Calculated properties

Crystal & Symmetry & Case & Functional & Remark & Average DOS within approximately ±0.2 eV of the Fermi level [states/eV per atom] \\
\hline
Pt1 Sn1 Zn2 & P6$_{3}$/mmc & cell parameters taken from PtZn$_{2}$Ge & mTASK & doubtful: the k-mesh, or the interpolation on it, may be too coarse & 0.171 \\
HfZr2STe5 & Cm & - & HSE06+D3(BJ) & - & 0.112 \\
Cd6 Pt1 Sr1 & P4/mmm & - & DFT-PBEsol & - & 0.493 \\
Ca1 O6 P1 Pd1 & P312 & cell parameters taken from BaPdPO$_{6}$ & hybrid DFT (HSE06) & doubtful: the average over energy may be far from the value at the Fermi level itself, and can even change the other way & 0.461 \\
CeOF & P4/nmm & - & DFT-PBEsol & doubtful & 1.868 \\
V2PtPdGa2 & P-6m2 & - & DFT (LDA) & not the ground state; doubtful & 0.875 \\
ordered CdSnS$_{0.5}$Te$_{1.5}$ & Pmmm & - & DFT (r2SCAN) & - & 0.180 \\
Ag1 Al3 Cu3 & R3m & - & DFT (r2SCAN) & - & 0.314 \\